Task: estimate the r2SCAN ΔSCF on r2SCAN+rVV10 geometries result for an N atom (in C6H18N3Ti; bonded to 2 C and Ti, and to Ni of the surface) of the adsorbed product of the step Ti(NMe2)4 → Ti(NMe2)3* + NMe2* on adsorbate-free Ni(111) (coverage 1.20 per nm²) (remark: not checked against measurements; the product may have lower forms).
Answer: N 1s BE shift vs. N bonded to 2 C and Ti in Ti(NMe2)4(g) (adsorbate-free surface WF added) 0.46 eV, initial-state part of the N 1s shift (relative to N bonded to 2 C and Ti in gaseous Ti(NMe2)4, after adding the adsorbate-free surface's work function) 2.59 eV and final-state (screening) part of the N 1s shift (relative to N bonded to 2 C and Ti in gaseous Ti(NMe2)4, after adding the adsorbate-free surface's work function) -2.13 eV

Task: estimate the r2SCAN ΔSCF on HSE06 geometries result for an N atom (bonded to 1 Si at 1.88 Å and 3 Ga at 1.91 to 1.97 Å; bonded to the added Si; 1.5 Å into the GaN from the interface at the Ga face (0001) of GaN) at a Ga dangling bond (backed by three N) with Si in place of the Ga (charge 0; 0.6 Å into the GaN from the interface at the Ga face (0001) of GaN) in a stack of SiO2 on the polar faces of GaN (remark: atoms' shifts narrowly missed their lab check; one small model of the interface).
Answer: XPS binding-energy shift of N 1s from the same atom's defect-free value 0.14 eV

Q: What does r2SCAN ΔSCF on r2SCAN+rVV10 geometries give for an N atom (in C6H14N; bonded to 2 C, and to Al of the surface) of the adsorbed product of the step SiH3(NiPr2) → SiH3* + NiPr2* on bare, unpassivated (101̄0) AlN (coverage 1.08 per nm²) (remark: not checked against measurements; the product may have lower forms)?
A: The N 1s core-electron binding energy shift (ΔCEBE) relative to N attached to 2 C and Si in an isolated SiH₃(NiPr₂) molecule is -1.01 eV, the initial-state term of the N 1s core-level shift versus N with 2 C and Si neighbours in SiH₃(NiPr₂) vapour is 0.52 eV and the final-state part of the N 1s binding-energy shift vs. N bonded to 2 C and Si in gas-phase SiH₃(NiPr₂) is -1.53 eV.

Q: What does HSE06 ΔSCF on r2SCAN geometries give for boron at the gallium position neighboring sulfur at the nitrogen position in wurtzite GaN (charge +1, atom: N with 1 B at 1.59 Å and 3 Ga at 1.99 to 2.03 Å, 1.6 Å from the defect) (remark: such values missed their lab check)?
A: The N 1s core-level shift relative to the perfect crystal is 0.73 eV.

Task: estimate the r2SCAN ΔSCF on r2SCAN+rVV10 geometries result for an N atom (in C6H20AlN3; bonded to H, 2 C and Al; donating an H bond to O; N-C 1.48 to 1.49 Å, N-Al 1.98 Å) of reacted Al(NMe2)3 (turned into C6H20AlN3 (with H2 from the slab, on O)) on (0001) face of low quartz (α-SiO₂), terminated by geminal silanols at 9.7 per nm² (coverage 0.70 per nm²) (remark: not checked against measurements; other products may be lower).
Answer: binding-energy shift of the N 1s photoelectron peak relative to N attached to 2 C and one Al in gaseous tris(dimethylamino)alane 3.68 eV, initial-state part of the N 1s shift (relative to N bonded to 2 C and Al in gaseous Al(NMe2)3) 3.98 eV and final-state (screening) part of the N 1s shift (relative to N bonded to 2 C and Al in gaseous Al(NMe2)3) -0.30 eV

Q: What does RPBE ΔSCF on r2SCAN+rVV10 geometries give for an N atom (in C2H6N; bonded to 2 C, and to Si of the surface) of reacted Sn(NMe2)4 (split into C6H18N3Sn (on Ni and Si) and C2H6N (on Si)) on bare (010) surface of NiSi (space group Pnma, b < a and b < c) (coverage 0.44 per nm²) (remark: not checked against measurements; the thin slab distorts; the surface is metastable, as it has a lower form; other products may be lower)?
A: The vacuum-referenced N 1s binding-energy shift (using the adsorbate-free surface work function) relative to N bonded to 2 C and Sn in gaseous Sn(NMe2)4 is -0.52 eV.

Q: What does HSE06 ΔSCF on r2SCAN+rVV10 geometries give for an N atom (in a molecule with no bond to the surface; bonded to N and C) of intact adsorbed benzotriazole on hydroxylated α-Al2O3(0001), with 15.3 bridging OH per nm² (coverage 0.73 per nm²) (remark: not checked against measurements)?
A: The core-level N 1s binding-energy shift (relative to N bonded to N and C in gaseous benzotriazole) is -1.19 eV.

Task: estimate the r2SCAN ΔSCF result for an N atom (bonded to 6 Ti at 2.06 to 2.16 Å; 3.0 Å from the defect's centre; 1.1 Å into the electrode from the electrode's outer plane that the polarization points towards) at Cl on O's site (1.5 Å into the orthorhombic Hf0.5Zr0.5O2 from the electrode's outer plane that the polarization points towards) in a stack of orthorhombic Hf0.5Zr0.5O2 between TiN(111) electrodes with 5.6 more O per nm² (remark: atoms' shifts narrowly missed their lab check; one small model of the interface; the oxide has a head-to-head domain wall).
Answer: XPS binding-energy shift of N 1s from the same atom's defect-free value -0.09 eV

Task: estimate the PBEsol ΔSCF on HSE06 geometries result for an N atom (bonded to 4 Ga at 1.92 to 1.97 Å; 3.2 Å from the defect's centre; 6.0 Å into the GaN from the interface at the N face (000-1) of GaN) at an N vacancy (charge +1; 6.0 Å into the GaN from the interface at the N face (000-1) of GaN) in a stack of Si₃N₄/GaN (polar faces) (remark: atoms' shifts narrowly missed their lab check; one small model of the interface).
Answer: N 1s XPS chemical shift relative to the average binding energy inside defect-free GaN 0.39 eV, initial-state contribution to the N 1s core-level shift relative to the mean line position inside defect-free GaN 0.45 eV and screening contribution to the N 1s core-level shift, referenced to the average inside the GaN without the defect -0.06 eV

Q: What does r2SCAN ΔSCF on r2SCAN+rVV10 geometries give for an N atom (in C11H24HfN3; bonded to 2 C and Hf; one of 2 alike) of reacted HfCp(NMe2)3 (split into C9H17HfN2 (on O) and C2H7N (with H from the slab, with no bond to the surface)) on amorphous HfO₂ with 6.7 OH groups/nm² (coverage 0.84 per nm²) (remark: not checked against measurements; one small patch, and a learned potential made the glass; other products may be lower)?
A: The N 1s binding-energy shift relative to gas-phase HfCp(NMe2)3 (N bonded to 2 C and Hf), averaged over 3 atoms of this kind is -1.53 eV, the N 1s ΔEi, initial-state part, relative to N bonded to 2 C and Hf in gaseous HfCp(NMe2)3, averaged over 3 such atoms is -0.74 eV and the core-hole screening contribution to the nitrogen 1s shift relative to N bonded to 2 C and Hf in gaseous HfCp(NMe2)3, mean of 3 such atoms is -0.79 eV.

Q: What does PBEsol ΔSCF on r2SCAN+rVV10 geometries give for an N atom (in C6H18HfN3; bonded to 2 C and Hf, and to Pt of the surface) of the adsorbed product of the step Hf(NMe2)4 → Hf(NMe2)3* + NMe2* on adsorbate-free Pt(111) (coverage 0.94 per nm²) (remark: not checked against measurements; the program warned about the relaxation's electronic state; the product may have lower forms)?
A: The work-function-corrected N 1s BE shift (adsorbate-free surface Φ added) relative to N bonded to 2 C and Hf in gas-phase TDMAHf is 1.21 eV.

Q: What does PBEsol ΔSCF on r2SCAN+rVV10 geometries give for an N atom (bonded to 2 C and Hf, and to Ta of the surface; N-C 1.47 Å, N-Hf 2.12 Å, N-surface Ta 2.35 Å) of intact adsorbed Hf(NMe2)4 on clean, distorted cubic TaN(100) surface (coverage 0.65 per nm²) (remark: not checked against measurements; the thin slab distorts; the surface is metastable, as it has a lower form; the slab is probably too thin, so it may be 0.4 eV off; the hole is probably overscreened in this small cell)?
A: The work-function-corrected N 1s BE shift (adsorbate-free surface Φ added) relative to N bonded to 2 C and Hf in gas-phase TDMAHf is 0.31 eV.

Q: What does r2SCAN ΔSCF on r2SCAN+rVV10 geometries give for an N atom (bonded to 2 C and Hf) of intact adsorbed HfCp(NMe2)3 on uncovered (111) face of In₂O₃ in its bixbyite form (coverage 0.56 per nm²) (remark: not checked against measurements; at best metastable, as a reacted form is lower)?
A: The N 1s binding-energy shift relative to gas-phase HfCp(NMe2)3 (N bonded to 2 C and Hf), averaged over 3 atoms of this kind is -0.09 eV, the N 1s ΔEi, initial-state part, relative to N bonded to 2 C and Hf in gaseous HfCp(NMe2)3, averaged over 3 such atoms is 0.96 eV and the core-hole screening contribution to the nitrogen 1s shift relative to N bonded to 2 C and Hf in gaseous HfCp(NMe2)3, mean of 3 such atoms is -1.05 eV.

Q: What does HSE06 ΔSCF on r2SCAN+rVV10 geometries give for an N atom (bonded to 2 C and Si, and to Ga of the surface) of intact adsorbed SiMe3(NMe2) on bare β-Ga2O3(010) (coverage 0.73 per nm²) (remark: not checked against measurements; the surface is metastable, as it has a lower form)?
A: The EB(N 1s) − EB(N 1s of N bonded to 2 C and one Si in SiMe3(NMe2) gas) is 1.90 eV.

Q: What does RPBE ΔSCF on r2SCAN+rVV10 geometries give for an N atom (in NH; bonded to H, and to 3 Rh of the surface) of the adsorbed product of the step NH2* → NH* + H* (earlier: NH2 is adsorbed alone) on adsorbate-free Rh(111) (coverage 1.01 per nm²) (remark: not checked against measurements; the product may have lower forms)?
A: The shift in N 1s core ionisation energy (binding energy plus adsorbate-free surface work function) relative to nitrogen attached to 3 H in NH₃ gas is -2.86 eV.

Task: estimate the HSE06 ΔSCF on r2SCAN+rVV10 geometries result for an N atom (bonded to 2 C and Hf; one of 2 alike) of intact adsorbed HfCp(NMe2)3 on hydroxyl-terminated wurtzite ZnO(0001) with bridging OH at a surface density of 5.6 nm⁻² (coverage 0.92 per nm²) (remark: not checked against measurements; the slab has an unscreened polarization field; partly dissociated, with a bond stretched by over 18%; a bond of the surface opens).
Answer: N 1s binding-energy shift relative to gas-phase HfCp(NMe2)3 (N bonded to 2 C and Hf), averaged over 3 atoms of this kind -3.03 eV

Task: estimate the PBEsol ΔSCF on r2SCAN+rVV10 geometries result for an N atom (in C4H13N2OTi; bonded to 2 C and Ti) of the adsorbed product of the step O-Ti(NMe2)3* + H2O → O-Ti(NMe2)2(OH)* + HNMe2 (earlier: Ti(NMe2)4 binds at O-H and loses NMe2 as HNMe2) on amorphous Ta₂O₅ with 4.7 OH groups/nm² (coverage 0.79 per nm²) (remark: not checked against measurements; one small patch, and a learned potential made the glass; the surface is metastable, as it has a lower form; the product may have lower forms).
Answer: N 1s CLS vs. N bonded to 2 C and Ti in gaseous tetrakis(dimethylamido)titanium(IV) 0.03 eV

Q: What does HSE06 ΔSCF on r2SCAN geometries give for sulfur at the nitrogen position neighboring silicon at the boron position in BN in F4̄3m, cubic (charge 0, atom: N with 2 B at 1.42 Å and 1 Si at 1.64 Å, 1.6 Å from the defect) (remark: such values missed their lab check)?
A: The N 1s core-level shift relative to the perfect crystal is -2.93 eV.

Q: What does r2SCAN ΔSCF on r2SCAN+rVV10 geometries give for an N atom (bonded to 2 H and N, and to Zr of the surface) of intact adsorbed N2H4 on hydroxylated monoclinic ZrO2(-111), with 4.5 bridging OH per nm² (coverage 0.75 per nm²) (remark: not checked against measurements)?
A: The N 1s binding energy shift relative to N bonded to 2 H and N in gas-phase N₂H₄ is -0.46 eV, the N 1s chemical shift in the initial-state approximation, referenced to nitrogen bonded to 2 H and one N in the free N₂H₄ molecule is 1.38 eV and the core-hole screening contribution to the N 1s binding energy shift with respect to N bound to 2 H and another N in gaseous N₂H₄ is -1.84 eV.

Q: What does r2SCAN ΔSCF give for aluminum at the silicon position neighboring an oxygen-on-nitrogen antisite defect in Si₂N₂O in Cmc2₁, orthorhombic (charge 0, atom: N with 2 Si at 1.69 Å and 1 Al at 1.80 Å, 1.8 Å from the defect) (remark: such values missed their lab check)?
A: The N 1s core-level shift relative to the perfect crystal is -0.74 eV, the initial-state N 1s binding-energy shift with respect to the pristine crystal is -0.75 eV and the ΔEB(N 1s) due to final-state effects (vs. the pristine host) is 0.01 eV.

Q: What does PBEsol ΔSCF on r2SCAN+rVV10 geometries give for an N atom (in C4H13N2OSn; bonded to 2 C and Sn, and to Ga of the surface) of the adsorbed product of the step O-Sn(NMe2)3* + H2O → O-Sn(NMe2)2(OH)* + HNMe2 (earlier: Sn(NMe2)4 binds at O-H and loses NMe2 as HNMe2) on amorphous InGaZnO₄ with 6.9 OH groups/nm² (coverage 0.86 per nm²) (remark: not checked against measurements; one small patch, and a learned potential made the glass; the surface is metastable, as it has a lower form; the product may have lower forms)?
A: The N 1s core-electron binding energy shift (ΔCEBE) relative to N attached to 2 C and one Sn in gaseous Sn(N(CH3)2)4 is -0.03 eV.

Q: What does PBEsol ΔSCF on HSE06 geometries give for an N atom (bonded to 3 Si at 1.66 to 1.83 Å; 3.4 Å from the defect's centre; 2.5 Å into the amorphous Si3N4 from the interface) at an N vacancy (charge +1; 3.2 Å into the amorphous Si3N4 from the interface) in a stack of Si3N4 on Si(001) (remark: atoms' shifts narrowly missed their lab check; one small model of the interface; a final state kept from drawing electrons into an empty level)?
A: The N 1s binding energy shift relative to the average inside the defect-free amorphous Si₃N₄ is 0.62 eV, the initial-state contribution to the N 1s core-level shift relative to the mean line position inside defect-free amorphous Si₃N₄ is 0.77 eV and the final-state contribution to the N 1s core-level shift relative to the mean line inside defect-free amorphous Si₃N₄ is -0.15 eV.

Q: What does PBEsol ΔSCF on r2SCAN+rVV10 geometries give for an N atom (bonded to H and 2 C, and to Ir of the surface) of intact adsorbed HNEtMe on bare Ir(111) (coverage 0.98 per nm²) (remark: not checked against measurements)?
A: The core-level N 1s binding-energy shift (relative to N bonded to H and 2 C in gaseous HNEtMe, after adding the adsorbate-free surface's work function) is 0.71 eV.

Q: What does PBEsol ΔSCF on r2SCAN+rVV10 geometries give for an N atom (bonded to 2 C and Si; one of 3 alike) of intact adsorbed SiH(NMe2)3 on adsorbate-free Co(0001) (coverage 1.19 per nm²) (remark: not checked against measurements; at best metastable, as a reacted form is lower; the hole is probably overscreened in this small cell)?
A: The work-function-corrected N 1s BE shift (adsorbate-free surface Φ added) relative to N coordinated to 2 C and one Si in tris(dimethylamino)silane (TDMAS) vapor is 0.15 eV.

Task: estimate the RPBE ΔSCF on r2SCAN+rVV10 geometries result for an N atom (bonded to 2 H, and to 2 W of the surface) of intact adsorbed NH2 on adsorbate-free W(110) (coverage 0.88 per nm²) (remark: not checked against measurements; at best metastable, as a reacted form is lower).
Answer: shift in N 1s core ionisation energy (binding energy plus adsorbate-free surface work function) relative to nitrogen attached to 3 H in NH₃ gas -2.58 eV

Q: What does r2SCAN ΔSCF on HSE06 geometries give for an N atom (bonded to 2 Al at 1.84 to 1.94 Å and 2 Ga at 1.90 to 1.91 Å; 4.6 Å from the defect's centre; 1.3 Å into the Al0.25Ga0.75N from the interface at the N face (000-1) of Al0.25Ga0.75N) at an N vacancy (charge +3; 5.8 Å into the Al0.25Ga0.75N from the interface at the N face (000-1) of Al0.25Ga0.75N) in a stack of Si₃N₄/Al₀.₂₅Ga₀.₇₅N (polar faces) (remark: atoms' shifts narrowly missed their lab check; one small model of the interface)?
A: The XPS binding-energy shift of N 1s from the same atom's defect-free value is 1.85 eV.

Q: What does PBEsol ΔSCF on HSE06 geometries give for an N atom (bonded to 3 Ga at 1.84 Å; 2.3 Å from the defect's centre; 6.4 Å into the GaN from the interface at the N face (000-1) of GaN) at a Ga vacancy (charge -3; 4.2 Å into the GaN from the interface at the N face (000-1) of GaN) in a stack of GaN(0001) with an overlayer of Al₂O₃ (remark: atoms' shifts narrowly missed their lab check; one small model of the interface; the glass has partly ordered)?
A: The N 1s XPS chemical shift relative to the average binding energy inside defect-free GaN is -2.30 eV, the initial-state contribution to the N 1s core-level shift relative to the mean line position inside defect-free GaN is -2.34 eV and the screening contribution to the N 1s core-level shift, referenced to the average inside the GaN without the defect is 0.04 eV.

Task: estimate the RPBE ΔSCF on r2SCAN+rVV10 geometries result for an N atom (bonded to 5 Ta of the surface) of reacted NF3 (split into N (on Ta) and 3 × F (on Ta)) on bare Ta(110) (coverage 0.81 per nm²) (remark: not checked against measurements; other products may be lower).
Answer: shift in N 1s core ionisation energy (binding energy plus adsorbate-free surface work function) relative to nitrogen attached to 3 F in NF₃ gas -11.84 eV

Task: estimate the r2SCAN ΔSCF on HSE06 geometries result for an N atom (bonded to 3 Ga at 1.86 to 1.88 Å; 0.0 Å from the defect's centre; 1.0 Å into the Al0.25Ga0.75N from the interface at the N face (000-1) of Al0.25Ga0.75N) at an N dangling bond (backed by three Ga) (charge -1; 1.0 Å into the Al0.25Ga0.75N from the interface at the N face (000-1) of Al0.25Ga0.75N) in a stack of Al2O3 on Al0.25Ga0.75N(0001) (remark: atoms' shifts narrowly missed their lab check; one small model of the interface; the glass has partly ordered).
Answer: XPS binding-energy shift of N 1s from the same atom's defect-free value -2.57 eV

Task: estimate the HSE06 ΔSCF on r2SCAN+rVV10 geometries result for an N atom (in a molecule with no bond to the surface; bonded to 3 C; accepting an H bond from O) of intact adsorbed NEt3 on Si(100)-(2×1), with one OH and one H on each dimer, and every OH on the same side of the row (coverage 0.85 per nm²) (remark: not checked against measurements; the surface is metastable, as it has a lower form).
Answer: core-level N 1s binding-energy shift (relative to N bonded to 3 C in gaseous NEt3) -0.05 eV

Task: estimate the HSE06 ΔSCF on r2SCAN+rVV10 geometries result for an N atom (in C8H24N4Ta; bonded to 2 C and Ta; accepting an H bond from N; one of 4 alike) of the adsorbed product of the step N-H* + Ta(NMe2)5 → N-Ta(NMe2)4* + HNMe2 on β-Si3N4(0001) with 6.0 NH2 and 6.0 NH per nm² (coverage 0.67 per nm²) (remark: not checked against measurements; the product may have lower forms).
Answer: N 1s binding energy shift with respect to N bonded to 2 C and Ta in gaseous pentakis(dimethylamido)tantalum, average of 5 such atoms -1.26 eV

Q: What does HSE06 ΔSCF on r2SCAN+rVV10 geometries give for an N atom (in C6H16N, which has no bond to the surface; bonded to H and 3 C; donating an H bond to O) of reacted NEt3 (turned into C6H16N (with H from the slab, with no bond to the surface)) on hydroxylated anatase TiO₂(001) at a terminal OH coverage of 4.7 nm⁻² (coverage 0.78 per nm²) (remark: not checked against measurements; the real surface's full reconstruction is left out; other products may be lower)?
A: The core-level N 1s binding-energy shift (relative to N bonded to 3 C in gaseous NEt3) is 3.14 eV.